Simulation summary

Ca2CuWO6 (space group C2/m) was studied in DFT (r2SCAN), where its average distance from the Ca site to its 7 nearest neighbors equals 2.495 Å.